Computed values

| Formula | Space group | Case | Functional | Remark | Valence band maximum below the vacuum level [eV] |
|---|---|---|---|---|---|
| Bi1 In1 Te1 | Pnma, no. 62 | (010) surface, slab thickness = 8.9 Å | HISS | - | 4.9 |
| lithium peroxide (LiO) | P-6m2, no. 187 | (11-20) surface, slab thickness = 9.3 Å | DFT (LDA) | - | 4.0 |
| Al1 Cd1 Cu1 S3 | Cm, no. 8 | (010) surface, slab thickness = 3.8 Å | HISS | - | 6.6 |
| As2 Ba1 Mg2 | I4/mmm, no. 139 | (100) surface, slab thickness = 8.6 Å | DFT-HSE06 | - | 4.2 |
| In1 O3 Rh1 | Pnma, no. 62 | (100) surface, slab thickness = 5.4 Å | DFT-PBEsol | - | 5.4 |
| Li1 O6 Ru1 Sr2 | I4/m, no. 87 | (100) surface, slab thickness = 5.4 Å | DFT (LDA) | - | 5.9 |
| Al1 Li1 P2 S6 | - | substitutional selenium on the phosphorus site (Se_{P}) in a sheet, site fraction 1/8 | DFT-PBEsol | doubtful | 5.5 |
| Mo1 O6 Te1 Zn1 | P21212, no. 18 | 2D slab, 2-layer-thick film | sX-LDA | - | 9.1 |
| Al1 As1 In2 Sb2 | I-4m2, no. 119 | (100) surface, slab thickness = 4.4 Å | MS-B86bl | - | 4.8 |
| Au1 Br4 Cs5 | I4/mmm, no. 139 | (001) surface, slab thickness = 18.0 Å | DFT-r2SCAN | - | 4.8 |
| Ga2Al2NP3 | Cm | (010) surface, 3.7 Å film | WC | - | 5.9 |
| Mg1 O6 Sn4 Zn1 | - | neutral magnesium-on-tin antisite defect (Mg_{Sn}) (site 3 of 4) in a sheet, 36-atom supercell | DFT-r2SCAN | doubtful | 5.3 |